Calculated properties

| Compound | Symmetry | System | Theory | Result |
|---|---|---|---|---|
| Pt2Ti3Mo2N4 | P-3m1 | (0001) surface, slab: large | r2SCAN meta-GGA | E_ad of H using r²SCAN -0.18 eV; E_ads of OH (r2SCAN) 0.23 eV; r2SCAN adsorption energy of H relative to that of OH -0.42 eV |
| Ni4Ga2Ge5 | R-3m | (0001) surface, slab: large | r2SCAN meta-GGA | E_ad of H using r²SCAN 0.19 eV; E_ads of CO (r2SCAN) -0.62 eV; r2SCAN adsorption energy of H relative to that of CO 0.81 eV |
| Th2Pt2In | No. 127 | (201) surface plane | r2SCAN meta-GGA | E_ad of H using r²SCAN -0.55 eV; E_ads of CH3 (r2SCAN) 0.24 eV; r2SCAN adsorption energy of H relative to that of CH3 -0.79 eV |
| Ta5N6 | P63/mcm | - | r2SCAN meta-GGA | E_ad of H using r²SCAN -1.15 eV |
| Ta2CN | No. 141 | (100) surface plane, slab: large | r2SCAN meta-GGA | E_ad of H using r²SCAN -0.49 eV |
| RuPt2Au2 | No. 166 | (0001) surface plane, slab: large | r2SCAN meta-GGA | E_ad of H using r²SCAN 0.21 eV; E_ads of OOH (r2SCAN) 4.64 eV; r2SCAN adsorption energy of H relative to that of OOH -4.44 eV |
| SnMoO2 | No. 12 | (001) surface plane | r2SCAN meta-GGA | E_ad of H using r²SCAN -0.30 eV; E_ads of OH (r2SCAN) 0.02 eV; r2SCAN adsorption energy of H relative to that of OH -0.33 eV |
| B35 CoSn | - | (0001) surface plane, slab: large | r2SCAN meta-GGA | E_ad of H using r²SCAN -1.00 eV; E_ad of S using r²SCAN -1.98 eV; r2SCAN-calculated ΔΔE_ads(H − S) 0.97 eV |